Compound; Space group; Case; Theory; Remark; Result; lab value
tetragonal MnPt3Si4Y2; P-4m2, #115; Ni_Mn center, 1 in 4; PET-OMat-S (machine-learned potential); -; substitution energy -0.56 eV; -
trigonal MoS4Zr; P-3m1, #164; N_S center (site 4 of 4), 1 in 32; DFT-LDA; -; density of states within about 0.4 eV of the Fermi level 0.232 states/eV per atom; -
tetragonal Ga2Se4Zn; P-42m, #111; Bi_Se center, 1 in 16; evGW0@r2SCAN; -; "computed widest gap near the Fermi level 0.833 eV; computed gap between filled and empty levels 0.833 eV"; undoped Ga2Se4Zn (phase not stated): band gap = 2.2 eV (298 K, approximate value)
tetragonal Cl4I2Rb2Te; I4/m, #87; -; DFT-LDA; -; "elastic constant C44 10.15 GPa; Poisson's ratio (Hill average) 0.345; longitudinal speed of sound in a polycrystal 2.916 km/s; transverse speed of sound in a polycrystal 1.419 km/s; elastic Debye temperature 151.9 K"; -
hexagonal C2FKO6Pb2; P6_3/mmc, #194; -; TASK; -; hole mass (harmonic mean over directions) 3.366 m_e; -
monoclinic Ga2GeMg3O8; Cm, #8; V_O× center (site 1 of 8), 28-atom cell, from the pure elements; optPBE-vdW; doubtful: it includes the strain energy of another functional's geometry; defect formation energy 4.83 eV; -
RhNi4; I4/m; -; HSE06 hybrid DFT; -; net moment 0.85 μB per atom; -
hexagonal Al5Rh2; P6_3/mmc, #194; Mo_Rh center (12-fold site), 1 in 8; HSE06 hybrid DFT; -; density of states within about 0.4 eV of the Fermi level 0.254 states/eV per atom; -
trigonal ordered Cs0.5K0.5CdP(11-20) surface; P-3m1, #164; 8.8 Å film; HSE06 hybrid DFT; -; "mean distance to the nearest neighbour 2.776 Å; distance between the film's outermost nuclei 8.013 Å; shortest distance between two atoms 2.396 Å"; -
SrMg2Rh; R3m; (11-20) surface, 9.2 Å film; HISS; -; density of states within about 0.2 eV of the Fermi level 0.462 states/eV per atom; -
rorisite (CaClF); -; V_F× center, under +1.2% of biaxial strain in the (001) plane, 24-atom cell, from the pure elements; SevenNet-0 (machine-learned potential); -; defect formation energy 5.47 eV; -
trigonal HgS2Sn(11-20) surface; P-3m1, #164; 3.6 Å film; HSE06 hybrid DFT; -; surface energy 0.09 J/m²; -
hexagonal ordered ScP0.5As0.5(11-20) surface; P6_3/mmc, #194; 9.4 Å film; r2SCAN meta-GGA; -; work function 4.29 eV; -
tetragonal Ba3O6Sc2; I4/mmm, #139; -; rigid-ion Morse (force field); -; volume 16.9 Å³ per atom; -
monoclinic GeSeTe; P2_1/m, #11; -; OFR2; doubtful: it includes the strain energy of another functional's geometry; energy of formation -0.10 eV per atom; -
Y4O; Pm-3m; -; HSE06 hybrid DFT; -; density of states within about 0.4 eV of the Fermi level 1.039 states/eV per atom; -
MnPt2Se6; -; two-dimensional (2D) nanosheet; mBEEF; -; largest spin moment on one atom 3.412 μB; -
tetragonal KLi2SbSe4(100) surface; I-42m, #121; 7.0 Å film; DFT (PBEsol); -; ionization potential 5.84 eV; -
monoclinic Rh2Y2Zn; C2/c, #15; -; r2SCAN meta-GGA; -; density of states within about 0.2 eV of the Fermi level 0.495 states/eV per atom; -
tetragonal Ag4Ca2Ge3Sc; P-4m2, #115; -; HSE06 hybrid DFT; -; computed band gap 0.00 eV; -
ScPO3; R3m; -; r2SCAN meta-GGA; -; volume 14.3 Å³ per atom; -
Cu6Zn; R-3; -; SevenNet-0 (machine-learned potential); without LO-TO splitting; top optical phonon 204 cm⁻¹; -
InAlGaSe3; Cm; -; rev-vdW-DF2; -; volume 26.6 Å³ per atom; -
orthorhombic ReSe4W; Pmmn, #59; two-dimensional (2D) nanosheet, 1 layer; r2SCAN meta-GGA; doubtful: it includes the strain energy of another functional's geometry; energy of formation -0.36 eV per atom; -
TaNiGa; P-6m2; (11-20) surface, 4.1 Å film; DFT (PBEsol); -; computed band gap 0.00 eV; -
Cu3Au-type Ir3Ti; -; -; PBEsol+DMFT; -; "largest lasting moment of a d shell in the paramagnet 0.052 μB; largest instantaneous moment of a d shell 1.567 μB"; -
orthorhombic Ag3SiTe4(010) surface; Pmn2_1, #31; 7.6 Å film; DFT-LDA; -; work function 5.29 eV; -
tetragonal Co9GdSi2; I4_1/amd, #141; Fe_Co center (12-fold site), 1 in 18; DFT (PBEsol); -; substitution energy -0.09 eV; -
cubic GaOSc3; Pm-3m, #221; -; r2SCAN meta-GGA; -; lattice constant a 4.337 Å; -
rocksalt GaTe; -; Al_Ga center, 1 in 27; SevenNet-l3i5 (machine-learned potential); -; substitution energy -0.28 eV; -
monoclinic Se4SnZr; P2_1/m, #11; two-dimensional (2D) nanosheet, 2 layers; TASK; -; mean electron mass 0.68 electron masses; -
cubic FeNb6Rh; Pm-3, #200; V_Fe× center, 32-atom cell, from the pure elements; DFT (PBEsol); -; defect formation energy 3.34 eV; -